DFT results

| compound | symmetry | case | theory | remark | net spin moment [μB/atom] | measured |
|---|---|---|---|---|---|---|
| Fe₄Ge | I4/m, tetragonal | (110) face, 4.4-Å-thick slab | HSE06 | - | 2.48 | - |
| Ag₂Br₆Cr | R3̄, rhombohedral | 2D slab, 2-layer slab | HSEsol | doubtful: the run may have ended in a false, metastable or unconverged electronic or spin state | 0.22 | - |
| CaMgO₆Ru₂ | P312, trigonal | - | HSEsol | not the ground state | 0.20 | - |
| Co₃Ru₂ | - | slab cut parallel to the (001) plane, approximately 13 Å thick, {110} in cubic notation, with palladium replacing the outermost ruthenium | HSE06 | - | 1.30 | - |
| FeIr₃Ru | - | slab cut parallel to the (001) plane, thickness ≈ 10 Å, indices referred to the ordered cell, Pt substituted for the outermost Ir | vdW-DF-C09 | - | 0.35 | - |
| Fe₃Pt | I4/mmm, tetragonal | - | HISS | doubtful: the run may have ended in a false, metastable or unconverged electronic or spin state | 2.46 | Fe3Pt (Cu3Au type, Pm-3m): saturation moment per atom = 2.24 μB (0 K, ordered state) |
| In₂MnO₈Te | Cmmm, orthorhombic | - | GAM | - | 0.25 | - |
| Li₃O₄Os | C2/m, monoclinic | (010) face, 4.3-Å-thick slab | GGA-PBEsol | not the ground state | 0.21 | - |
| MnSeSn₄Te₄ | I4, tetragonal | - | r²SCAN | - | 0.50 | - |
| CoCuPt₂ | I4/mmm, tetragonal | (100) face, 3.8-Å-thick slab | GGA-PBEsol | - | 0.70 | - |
| O₄TaTi | P2/c, monoclinic | (010) face, 11.3-Å-thick slab | HSE06 | - | 0.17 | - |
| O₃SiV | - | slab cut parallel to the (001) plane, thickness ≈ 10 Å, indices referred to the ordered cell, S substituted for the outermost O | HISS | - | 0.60 | - |
| Co₃Zn | P6̄m2, hexagonal | - | r²SCAN+rVV10 | - | 1.30 | - |
| thulium antimonide | Fm3̄m, cubic | (001) face, 12.2-Å-thick slab | GGA-PBEsol | - | 0.78 | - |
| manganese selenate | Cmcm, orthorhombic | - | LDA | - | 0.83 | - |
| Co₂InTa | Fm3̄m, cubic | - | GGA-PBEsol | - | 0.49 | - |
| Ba₂F₆Ni | - | slab cut parallel to the (0001) plane, thickness: approx. 9 Å, indexing: ordered cell | HISS | - | 0.22 | - |
| Fe3PtN | Pm-3m | - | PBEsol+SOC | - | 1.61 | saturation moment per atom = 1.58 μB (fcc) |
| GeMn₈Os₂Si | C2/m, monoclinic | - | r²SCAN | - | 2.27 | - |
| Co4NiIn5 | P4/mmm | - | GGA-PBEsol | - | 0.18 | - |
| VHf2S6 | P-31m | - | LDA | - | 0.11 | - |
| Al₈Cr | I4/mmm, tetragonal | (001) face, 7.8-Å-thick slab | r²SCAN+rVV10 | - | 0.39 | - |
| FePt₂ | P6₃/mmc, hexagonal | (112̄0) face, 8.6-Å-thick slab | HSE06 | - | 1.41 | - |
| BaMnRuP2 | I-4m2 | (100) surface, 5.8 Å film | r²SCAN | - | 0.56 | - |